Calculations on Cu₂ZrI₆ [Pc] with r2SCAN+D4 yield a net magnetic moment μ of 0.0 μ_B/atom. Calculations on La₇Gd₉Si₈O₄₀ [P1] with HSE06 yield a calculated E_gap of 6.3 eV. Calculations on Mg₂CdB₃₀C₆N₂₄ [P3̄] with r2SCAN yield a net magnetic moment μ of 0.0 μ_B/atom. With HSE06, we obtain for TbLuBr₃ [C2/m] (remark: 4f levels left out) a calculated direct band gap of 1.30 eV. Calculations on Ca₂BeZn₃P₄ [P2₁/m] with r2SCAN yield a calculated direct band gap of 1.08 eV. With HSE06, we obtain for LiBa₂AgTe₂F₂ [P4̄m2] a cell volume per atom of 25 Å3/atom. With r2SCAN, we obtain for KNa₁₁Rh₆F₃₆ [P321] a calculated E_gap of 0.5 eV. Calculations on NiU₂O₆ [P321] with r2SCAN+U yield a shear modulus G of 59 GPa and a modulus of elasticity of 158 GPa. With r2SCAN, we obtain for NaYMgMoO₆ [Pc] an enthalpy of formation of -2.8 eV/atom. Calculations on LuBi₂Cu₃O₃Se₃(100) [Pmmn] with r2SCAN yield a surface energy of 0.5 J/m2. Calculations on Hf₃Te₂(001) [I4/mmm] with r2SCAN yield a surface energy of 0.1 J/m2. With r2SCAN, we obtain for ordered Ba₀.₅Sr₀.₅CN₂(101̄4) [R3̄m] a surface energy of 0.3 J/m2. With r2SCAN, we obtain for NiTi₂Te₄ [C2/m] an enthalpy of formation of -0.7 eV/atom. With r2SCAN, we obtain for W₄ReB₂P(114) [I4/mcm] a surface energy of 2.4 J/m2. With r2SCAN+rVV10, we obtain for siliceous ferrierite (SiO₂) [Immm] a calculated E_gap of 6.3 eV. In the lab, SiO2 (phase not stated) shows a band gap of 9.0 eV (300 K). Calculations on the (0001) surface of Pd3Au3Zn2Ga2Al2 [P-3m1] with r2SCAN yield a surface energy of 0.9 J/m2. Calculations on Pd₅Ga₂Ge [Pbam] with r2SCAN yield a net magnetic moment μ of 0.0 μ_B/atom. With HSE06+D3, we obtain for CsZn₂AlTe₄ [Ima2] a cell volume per atom of 36 Å3/atom. Calculations on AgTaWS4 [Cmcm] with HSE06 yield a calculated direct band gap of 1.04 eV. Calculations on BeGa2O4 [R-3] with r2SCAN+rVV10 yield a cell volume per atom of 11 Å3/atom. Calculations on Ni₂VRe₂SbO₁₄ [P3] with r2SCAN+U+rVV10 yield a cell volume per atom of 13 Å3/atom. With PBEsol, we obtain for LuAuAl₂(221) [P4/mmm] a work function φ of 3.8 eV. With r2SCAN+rVV10, we obtain for GdCuHg₇Cd₃Te₄Se₈(100) [P1] a surface energy of 0.3 J/m2. Calculations on Ni₂HfGa [Fm3̄m] with revTPSS yield a net magnetic moment μ of 0.0 μ_B/atom.